We ran PBEsol on Ta3ZrNb2Sn2 (Pmm2) and found that its mean bond length at the Zr site for 14-fold coordination is 3.095 Å.